crystal	symmetry	theory	result	observed
strontium gallium tantalate (Sr2GaTaO6)	I4/m	r²SCAN	density 7.07 g/cm³; energy above competing phases -35 meV/atom; cohesive energy 6.19 eV/atom	-
Mo4AgK3O12	Im-3m	r²SCAN	density 5.56 g/cm³; energy above competing phases 55 meV/atom; cohesive energy 5.14 eV/atom; states at Fermi level 0.22 per eV per atom	-
Ni2HoSi2	I4/mmm	r²SCAN	density 7.70 g/cm³; energy above competing phases -57 meV/atom; states at Fermi level 0.60 per eV per atom	-
Ag3Rb12O5	P321	r2SCAN+rVV10	density 4.26 g/cm³; energy above competing phases 66 meV/atom; cohesive energy 2.46 eV/atom; states at Fermi level 0.13 per eV per atom	-
orthorhombic copper metagermanate	-	r2SCAN+U	density 5.07 g/cm³; energy above competing phases 19 meV/atom	density = 5.11 g/cm³
Nb3TeI7	P6_3mc	r2SCAN+D4	density 5.95 g/cm³; energy above competing phases -41 meV/atom	-
YTiGe	I4/mmm	LDA	density 5.90 g/cm³; energy above competing phases 33 meV/atom; states at Fermi level 1.76 per eV per atom	-
Ga6MgSiO12	R-3	r²SCAN	density 5.68 g/cm³; energy above competing phases 112 meV/atom; cohesive energy 5.10 eV/atom	-
WKN2	P4/nmm	rev-vdW-DF2	density 6.41 g/cm³; energy above competing phases 83 meV/atom; states at Fermi level 0.18 per eV per atom	-
Ti4MgB4N3	P-3m1	r²SCAN	density 4.56 g/cm³; energy above competing phases 86 meV/atom; cohesive energy 6.28 eV/atom; states at Fermi level 0.30 per eV per atom	-
MnLiF3	R-3	r2SCAN+U	density 3.56 g/cm³; energy above competing phases 43 meV/atom	-
Ni12LiO13	R-3m	r²SCAN	density 6.57 g/cm³; energy above competing phases 17 meV/atom; cohesive energy 4.84 eV/atom; states at Fermi level 0.18 per eV per atom	-
W4Sc3CoY4O24	P1	r2SCAN+rVV10	density 6.56 g/cm³; energy above competing phases 3 meV/atom; cohesive energy 6.94 eV/atom	-
Al3BeMgB7	P-6m2	r²SCAN	density 2.95 g/cm³; energy above competing phases 117 meV/atom; cohesive energy 4.98 eV/atom; states at Fermi level 0.15 per eV per atom	-
ordered HfTe0.75Se1.25	Pm	r²SCAN	density 7.08 g/cm³; energy above competing phases 5 meV/atom	-
Li5Ga7Al3Sn5Sb5	Pmm2	r2SCAN+rVV10	density 4.92 g/cm³; energy above competing phases 47 meV/atom; cohesive energy 3.11 eV/atom; states at Fermi level 0.01 per eV per atom	-